Calculated properties

Crystal	Space group	System	Method	Remark	Result
CoIr3Sb4Te4	R3, No. 146	ε_biax = -1.2% in the (0001) plane	HSE06	without LO-TO splitting	highest phonon wavenumber at q = 0 (without LO–TO splitting) 255 cm-1
AgBS2	I-42d	-	SevenNet-l3i5 (machine-learned potential)	-	volume per atom 16.4 Å³/atom
Ge2Sc	Fmmm, No. 69	-	r2SCAN	-	crystal density 5.669 g cm⁻³; mean distance to the closest neighbouring atom 2.670 angstrom; a-axis length 4.485 angstrom; lattice constant b 5.218 angstrom; cell parameter along the c axis 9.523 angstrom; average Ge-site bond length (12 nearest neighbors) 3.024 angstrom
Mg4ZnO5	R-3m, No. 166	+1.6% biaxial strain in (0001), no Poisson relaxation	r2SCAN	-	mean distance to the closest neighbouring atom 2.123 angstrom; shortest bond length from Mg to its first coordination sphere 2.111 angstrom; longest Mg–neighbour distance in the first coordination sphere 2.127 angstrom
In3Al4P4As3	R3m, No. 160	-	rev-vdW-DF2	doubtful: it includes the strain energy of another functional's geometry	enthalpy of formation -0.38 eV atom⁻¹
RbKS5	Cm, No. 8	-	r2SCAN	-	lowest optical phonon frequency at Γ (imaginary shown as negative) 35.56 cm-1; average high-frequency dielectric constant 3.294; mean long-wavelength refractive index 1.815
Sc2TiSnO7	Cm, No. 8	-	PBEsol	doubtful	direction-averaged hole mass m_h (harmonic mean) 2.230 m0
Hf2ZrTiS4Se4	C2/m, No. 12	-	rVV10	-	incompressibility 38 GPa